Crystal & Symmetry & Theory & Density [g/cc] & E$_{hull}$ (compound itself excluded from the hull) [meV atom⁻¹] & E$_{coh}$ [eV per atom] \\
\hline
Ge2SeS & Pmc21 & DFT-r2SCAN & 4.54 & 46 & 3.53 \\